First-principles data

Within HSE06, La₂CrO₆ (C2/c) is found to have an E_f of -2.8 eV per atom. Ga-site Pb in ordered Ba₀.₅Sr₀.₅Ga₂O₄ (Imm2) (on 1 of 8 sublattice sites) was studied in r²SCAN, where its unit-cell edge length a equals 8.402 Å, its b-axis lattice constant equals 9.429 Å, its unit-cell parameter c equals 5.364 Å, its average distance from the dopant site to its 4 nearest neighbors equals 2.187 Å and its volume change per atom equals 3.456 %. Pb₂FeBiO₆ (C2/m) was studied in r²SCAN (remark: not the ground state), where its E_f equals -1.2 eV per atom. The (100) surface plane of SmAuBi₂ (P4/nmm) (4.6 Å thick film) was studied in PET-OMat-S (machine-learned potential), where its surface formation energy equals 0.4 J/m2. Within r²SCAN, Si-site Ge (site 1 of 2) in CaLaAgSi₃ (Fmmm) (on 1 of 12 sublattice sites) is found to have a unit-cell edge length a of 8.351 Å, a b-axis lattice constant of 8.781 Å, a unit-cell parameter c of 14.52 Å, an average distance from the dopant site to its 3 nearest neighbors of 2.441 Å and a volume change per atom of 0.489 %. Ru-site Ir in B20 RuGe (P2₁3) (on 1 of 16 sublattice sites) was studied in BLYP (remark: doubtful: it includes the strain energy of another functional's geometry), where its substitution energy E_sub equals 0.1 eV. Within GGA-PBEsol, Ga-site Sn (site 2 of 3) in Ga₂AlSb₃ (Pmm2) (on 1 of 8 sublattice sites) (remark: doubtful) is found to have a substitution energy E_sub of 0.7 eV. HfZrNiGeSi (Cm) was studied in r²SCAN, where its E_f equals -0.9 eV per atom.